DFT results

formula & symmetry & system & functional & remark & result \\
\hline
LiAlSi & P4/nmm & neutral Li-on-Si antisite, 24-atom cell, from the pure elements & SevenNet-l3i5 (machine-learned potential) & - & defect formation energy 0.28 eV \\
ordered Sn$_{0.75}$Si$_{0.25}$ & P$\bar{4}$m2 & - & PET-MAD-S 1.6 (machine-learned potential) & - & bulk modulus 47 GPa \\
PtCu2 & Immm & Ni substituting for Pt, 20% Ni & revPBE & - & density of states within about 0.4 eV of the Fermi level 0.539 states/eV per atom \\
ordered InTe$_{0.25}$Se$_{0.5}$S$_{0.25}$ & P3m1 & N$_\text{S}$ defect, 1/4 substitution & PBE+D3(BJ) & doubtful: the moment doesn't fit the electron count, so bands are partly filled on this k-mesh & calculated gap between filled and empty levels 0.000 eV \\